Simulation summary

SevenNet-l3i5+D3(BJ) (machine-learned potential) run on La3YO4F4 (I4mm) finished: shear modulus (Hill average) = 43.57 GPa, Young's modulus (Hill average) = 115.3 GPa, highest zone-centre vibration of the computed cell = 551.3 cm⁻¹, energy of mixing from YOF and LaOF in the P4/nmm structure = 11.22 meV/atom, Poisson's ratio (Hill average) = 0.323, longitudinal speed of sound in a polycrystal = 5.367 km/s
PET-OMat-S (machine-learned potential) run on SnGeSiN4 (Imma) finished: shear modulus (Hill average) = 160.2 GPa, Young's modulus (Hill average) = 383.0 GPa, Poisson's ratio (Hill average) = 0.196, Vickers hardness (empirical estimate) = 24.19 GPa, longitudinal speed of sound in a polycrystal = 8.323 km/s, transverse speed of sound in a polycrystal = 5.121 km/s
PET-OMat-S (machine-learned potential) run on Zr2Cu2Si2AsP (P4mm) finished: shear modulus (Hill average) = 79.50 GPa, Young's modulus (Hill average) = 198.0 GPa, elastic constant C11 = 248.1 GPa, elastic constant C12 = 78.51 GPa, elastic constant C13 = 86.17 GPa, elastic constant C33 = 178.9 GPa
DFT (PBEsol) run on MgZnRb2F6 (Fm-3m) finished: shear modulus (Hill average) = 40.53 GPa, Young's modulus (Hill average) = 103.0 GPa, elastic constant C11 = 123.3 GPa, elastic constant C12 = 50.62 GPa, elastic constant C44 = 43.59 GPa
DFT (PBEsol) run on AgAlTe2 (I-42d) finished: shear modulus (Hill average) = 17.55 GPa, Young's modulus (Hill average) = 47.15 GPa, elastic constant C11 = 66.14 GPa, elastic constant C12 = 42.26 GPa, elastic constant C13 = 42.94 GPa, elastic constant C33 = 62.72 GPa
PET-OMat-S (machine-learned potential) run on MgGa2 (P6/mmm) finished: shear modulus (Hill average) = 5.34 GPa, Young's modulus (Hill average) = 15.43 GPa, elastic constant C11 = 60.49 GPa, elastic constant C12 = 56.86 GPa, elastic constant C13 = 39.23 GPa, elastic constant C33 = 47.97 GPa
MACE-MPA-0 (machine-learned potential) run on Y3Ir2Zn (P4/mmm) (remark: doubtful: the cell is unstable against strain in DFT) finished: shear modulus (Hill average) = 38.92 GPa, Young's modulus (Hill average) = 103.6 GPa, elastic constant C11 = 149.7 GPa, elastic constant C12 = 95.28 GPa, elastic constant C13 = 80.00 GPa, elastic constant C33 = 122.1 GPa
PET-MAD-S 1.6 (machine-learned potential) run on Cd5S2Te3 (Imm2) finished: shear modulus (Hill average) = 14.38 GPa, Young's modulus (Hill average) = 38.92 GPa, Poisson's ratio (Hill average) = 0.353, longitudinal speed of sound in a polycrystal = 3.416 km/s, transverse speed of sound in a polycrystal = 1.628 km/s, elastic Debye temperature = 173.8 K
SevenNet-l3i5 (machine-learned potential) run on Sr3Ga2SnGe (Imm2) finished: shear modulus (Hill average) = 16.46 GPa, Young's modulus (Hill average) = 42.74 GPa, Poisson's ratio (Hill average) = 0.298, longitudinal speed of sound in a polycrystal = 3.485 km/s, transverse speed of sound in a polycrystal = 1.869 km/s, elastic Debye temperature = 200.2 K
DFT (PBEsol) run on Sc2B3N5 (Imm2) finished: shear modulus (Hill average) = 129.5 GPa, Young's modulus (Hill average) = 333.3 GPa, Poisson's ratio (Hill average) = 0.287, longitudinal speed of sound in a polycrystal = 10.50 km/s, transverse speed of sound in a polycrystal = 5.743 km/s, elastic Debye temperature = 948.0 K
AM05 run on ZrSn6 (Fm-3m) finished: shear modulus (Hill average) = 15.94 GPa, Young's modulus (Hill average) = 44.25 GPa, elastic constant C11 = 75.74 GPa, elastic constant C12 = 61.23 GPa, elastic constant C44 = 26.78 GPa, Poisson's ratio (Hill average) = 0.388
PET-OMAD-S (machine-learned potential) run on Nb2MoAl (P4_2/mmc) finished: shear modulus (Hill average) = 73.12 GPa, Young's modulus (Hill average) = 191.1 GPa, elastic constant C11 = 285.9 GPa, elastic constant C12 = 105.2 GPa, elastic constant C13 = 102.3 GPa, elastic constant C33 = 294.4 GPa
DFT (PBEsol) run on CoPS (Pmn2_1) finished: shear modulus (Hill average) = 125.3 GPa, Young's modulus (Hill average) = 303.5 GPa, Poisson's ratio (Hill average) = 0.211, longitudinal speed of sound in a polycrystal = 8.129 km/s, transverse speed of sound in a polycrystal = 4.920 km/s, elastic Debye temperature = 687.8 K
DFT (PBEsol) run on GaAsS4 (I-4) finished: shear modulus (Hill average) = 13.66 GPa, Young's modulus (Hill average) = 33.39 GPa, elastic constant C11 = 36.67 GPa, elastic constant C12 = 0.14 GPa, elastic constant C13 = 22.00 GPa
PET-OMat-S (machine-learned potential) run on Nb4CSb2P (P-3m1) finished: shear modulus (Hill average) = 63.19 GPa, Young's modulus (Hill average) = 166.0 GPa, elastic constant C11 = 200.1 GPa, elastic constant C12 = 93.78 GPa, elastic constant C13 = 134.1 GPa, elastic constant C33 = 231.2 GPa
PET-OMAD-S (machine-learned potential) run on SrH2 (Fm-3m) finished: shear modulus (Hill average) = 22.43 GPa, Young's modulus (Hill average) = 55.84 GPa, elastic constant C11 = 64.06 GPa, elastic constant C12 = 22.68 GPa, elastic constant C44 = 23.67 GPa, highest zone-centre vibration of the computed cell = 973.7 cm⁻¹
PET-OMat-S (machine-learned potential) run on ZrWFe2 (P4/mmm) finished: shear modulus (Hill average) = 47.52 GPa, Young's modulus (Hill average) = 131.7 GPa, elastic constant C11 = 258.9 GPa, elastic constant C12 = 147.5 GPa, elastic constant C13 = 168.5 GPa, elastic constant C33 = 231.5 GPa
EAM (force field) run on PdAgCu (P3m1) finished: shear modulus (Hill average) = 38.54 GPa, Young's modulus (Hill average) = 106.0 GPa, elastic constant C11 = 209.8 GPa, elastic constant C12 = 116.9 GPa, elastic constant C13 = 99.26 GPa, elastic constant C33 = 217.2 GPa
PET-OMAD-S (machine-learned potential) run on Ga2S3 (Imm2) finished: shear modulus (Hill average) = 20.71 GPa, Young's modulus (Hill average) = 50.67 GPa, Poisson's ratio (Hill average) = 0.224, longitudinal speed of sound in a polycrystal = 3.976 km/s, transverse speed of sound in a polycrystal = 2.373 km/s, elastic Debye temperature = 282.2 K
PET-OMAD-S (machine-learned potential) run on MgTiCu2Ga2 (P-3m1) finished: shear modulus (Hill average) = 49.81 GPa, Young's modulus (Hill average) = 125.5 GPa, elastic constant C11 = 210.0 GPa, elastic constant C12 = 78.80 GPa, elastic constant C13 = 34.01 GPa, elastic constant C33 = 118.8 GPa
DFT (PBEsol) run on Cs2BaCaZnSe4 (Cm) finished: shear modulus (Hill average) = 9.50 GPa, Young's modulus (Hill average) = 24.26 GPa, highest zone-centre vibration of the computed cell = 259.6 cm⁻¹, energy of mixing from Cs2BaZn2Se4 and Cs2BaCa2Se4 in the C2/m structure = 6.326 meV/atom, Poisson's ratio (Hill average) = 0.277, longitudinal speed of sound in a polycrystal = 2.660 km/s
MACE-MPA-0 (machine-learned potential) run on B4NPAs2 (Pm) (remark: doubtful: the cell is unstable against strain in DFT) finished: shear modulus (Hill average) = 86.21 GPa, Young's modulus (Hill average) = 221.5 GPa, Poisson's ratio (Hill average) = 0.284, Vickers hardness (empirical estimate) = 13.02 GPa, longitudinal speed of sound in a polycrystal = 8.176 km/s, transverse speed of sound in a polycrystal = 4.488 km/s
PET-MAD-S 1.6 (machine-learned potential) run on Pt2PdB (Imma) finished: shear modulus (Hill average) = 41.96 GPa, Young's modulus (Hill average) = 116.3 GPa, Poisson's ratio (Hill average) = 0.386, longitudinal speed of sound in a polycrystal = 3.804 km/s, transverse speed of sound in a polycrystal = 1.642 km/s, elastic Debye temperature = 231.7 K
PET-OMAD-S (machine-learned potential) run on Ag3AsSe4 (P-43m) finished: shear modulus (Hill average) = 10.70 GPa, Young's modulus (Hill average) = 30.13 GPa, elastic constant C11 = 61.99 GPa, elastic constant C12 = 50.71 GPa, elastic constant C44 = 16.41 GPa, Poisson's ratio (Hill average) = 0.408